DFT results

At the r2SCAN meta-GGA level, CsAlAs2SeS4 in P1 (temperature: 300, carriers: electrons, doping: 19) shows an electron drift mobility along the second-best axis at T = 300 K from AMSET of 7 cm² V⁻¹ s⁻¹, a polar optical phonon (POP) fraction of intrinsic electron scattering at 300 K of 89 %, a polar optical phonon scattering rate of electrons in the pure crystal at 300 K of 179.2 per ps, a μ_e (n = 10¹⁹ cm⁻³, 300 K, AMSET) of 10 cm² V⁻¹ s⁻¹, a σ (AMSET, n_e = 10¹⁹ cm⁻³, T = 300 K) of 16 S/cm and a (S²σ)_max along the best-performing axis (n-type, T = 300 K, AMSET) of 18.7 μW/(cm K²).
At the r2SCAN meta-GGA level, GaGeSe in R-3m (temperature: 300, carriers: electrons, doping: 19) shows an electron drift mobility along the second-best axis at T = 300 K from AMSET of 1016 cm² V⁻¹ s⁻¹, a polar optical phonon (POP) fraction of intrinsic electron scattering at 300 K of 95 %, a polar optical phonon scattering rate of electrons in the pure crystal at 300 K of 12.8 per ps, a μ_e (n = 10¹⁹ cm⁻³, 300 K, AMSET) of 537 cm² V⁻¹ s⁻¹, a σ (AMSET, n_e = 10¹⁹ cm⁻³, T = 300 K) of 860 S/cm and a (S²σ)_max along the best-performing axis (n-type, T = 300 K, AMSET) of 8.9 μW/(cm K²).
According to r2SCAN meta-GGA, 2H-copper(I) aluminate in P63/mmc (temperature: 300, carriers: electrons, doping: 19) has an electron drift mobility along the second-best axis at T = 300 K from AMSET of 66 cm² V⁻¹ s⁻¹, a polar optical phonon (POP) fraction of intrinsic electron scattering at 300 K of 61 %, a polar optical phonon scattering rate of electrons in the pure crystal at 300 K of 13.5 per ps, a μ_e (n = 10¹⁹ cm⁻³, 300 K, AMSET) of 43 cm² V⁻¹ s⁻¹, a σ (AMSET, n_e = 10¹⁹ cm⁻³, T = 300 K) of 68 S/cm and a (S²σ)_max along the best-performing axis (n-type, T = 300 K, AMSET) of 9.9 μW/(cm K²).
At the r²SCAN+U level, Ni2Y2O7 in Fd-3m (temperature: 300, carriers: electrons, doping: 19) shows an electron drift mobility along the second-best axis at T = 300 K from AMSET of 52 cm² V⁻¹ s⁻¹, a polar optical phonon (POP) fraction of intrinsic electron scattering at 300 K of 99 %, a polar optical phonon scattering rate of electrons in the pure crystal at 300 K of 32.1 per ps, a μ_e (n = 10¹⁹ cm⁻³, 300 K, AMSET) of 48 cm² V⁻¹ s⁻¹, a σ (AMSET, n_e = 10¹⁹ cm⁻³, T = 300 K) of 78 S/cm and a (S²σ)_max along the best-performing axis (n-type, T = 300 K, AMSET) of 32.3 μW/(cm K²).